Simulation summary

K2CaCeO4 (P2/m)
functional: r2SCAN meta-GGA
number of 2p electrons per oxygen atom in filled states: 5.0
occupied O 2p band centre relative to the VBM: -1.20 eV

C4O4N4Cl2 (P21/c)
functional: r²SCAN+rVV10
number of 2p electrons per carbon atom in filled states: 2.1
occupied C 2p band centre relative to the VBM: -5.95 eV
number of 2p electrons per oxygen atom in filled states: 4.1
occupied O 2p band centre relative to the VBM: -4.56 eV
number of 2p electrons per nitrogen atom in filled states: 2.6
occupied N 2p band centre relative to the VBM: -6.28 eV

La2Au3Zn4Sn (P-4m2)
functional: r2SCAN meta-GGA
number of 3d electrons per zinc atom in filled states: 10
occupied Zn 3d band center relative to the Fermi level: -7.47 eV
number of 5s electrons per tin atom in filled states: 1.6
occupied Sn 5s band center relative to the Fermi level: -7.64 eV
number of 5p electrons per tin atom in filled states: 3.4
occupied Sn 5p band center relative to the Fermi level: -3.08 eV

Pt9Al2Sb (P4/mmm)
functional: r2SCAN meta-GGA
number of 5p electrons per antimony atom in filled states: 3.0
occupied Sb 5p band center relative to the Fermi level: -6.08 eV

Y6RuGa2 (P-62m)
functional: r2SCAN meta-GGA
number of 4p electrons per gallium atom in filled states: 2.6
occupied Ga 4p band center relative to the Fermi level: -1.38 eV

La3CoGe (P21/m)
functional: r2SCAN meta-GGA
number of 5d electrons per lanthanum atom in filled states: 2.3
occupied La 5d band center relative to the Fermi level: -1.77 eV
number of 4f electrons per lanthanum atom in filled states: 0.2
occupied La 4f band center relative to the Fermi level: -1.49 eV
number of 3d electrons per cobalt atom in filled states: 7.9
occupied Co 3d band center relative to the Fermi level: -1.86 eV

K2InVI6 (R3)
functional: r²SCAN+U+rVV10
number of 3p electrons per potassium atom in filled states: 6.0
occupied K 3p band centre relative to the VBM: -14.00 eV
number of 5s electrons per indium atom in filled states: 1.5
occupied In 5s band centre relative to the VBM: -4.25 eV
number of 5p electrons per indium atom in filled states: 1.4
number of 3d electrons per vanadium atom in filled states: 3.7

Na2HPO4 (P21)
functional: r2SCAN meta-GGA
number of 1s electrons per hydrogen atom in filled states: 0.4
occupied H 1s band centre relative to the VBM: -7.35 eV
number of 3p electrons per phosphorus atom in filled states: 1.1
occupied P 3p band centre relative to the VBM: -4.52 eV
number of 2p electrons per oxygen atom in filled states: 5.1
occupied O 2p band centre relative to the VBM: -2.38 eV